Simulation summary

We ran r2SCAN+rVV10 on NaBi5Ta4O18 (space group Cm, No. 8) and found that its minimum splitting between the top two valence bands near the VBM is 0.11 eV, its hole effective mass in the lightest direction is 1.86 m_0, its hole effective mass in the heaviest direction is 33.47 m_0, its energy separation between the VBM and the opposite-spin valence band edge is 0.00 eV and its splitting between the top two valence bands at the VBM is 0.20 eV.